{"formula": "Sn8Sb3", "sg": "R-3m, #166", "xc": "r2SCAN+rVV10", "colour CIELAB (L*)": 95, "colour CIELAB (a*)": 0.00, "colour CIELAB (b*)": 0.00, "colour CIELAB (C*)": 1}
{"formula": "V2O3F3", "sg": "P1, #1", "xc": "r2SCAN+U shifted to the HSE06 gap", "refractive index at long wavelengths": 2.02, "electronic permittivity": 4.09, "refractive index at 589 nm": 2.13, "birefringence at long wavelengths": 0.256, "birefringence at 589 nm": 0.221, "Abbe number": 10}
{"formula": "C10H8CaCuO11", "sg": "C2/c, #15", "xc": "r2SCAN+rVV10", "density [g/cm³]": 2.08}
{"formula": "Cs2NaLi2I5", "sg": "C2/m, #12", "xc": "r2SCAN+rVV10", "quadrupole coupling size (Na) [MHz]": 0.263, "highest NQR line (Na) [MHz]": 0.149, "field gradient Vzz (Li) [×10²¹ V/m²]": 0.026, "field gradient's asymmetry (Li)": 0.19, "quadrupole coupling size (Li) [MHz]": 0.025, "highest NQR line (Li) [MHz]": 0.013}